DFT results

Ca<sub>2</sub>PtO<sub>4</sub> (calcium platinum oxide) [P-62m, #189] | DFT-r2SCAN | density: 6.63 g/cm³ | energy above competing phases: 37 meV/atom | cohesive energy: 5.21 eV/atom
TiTa4N6 [P6322] | DFT-r2SCAN | net moment: 0.00 μB/atom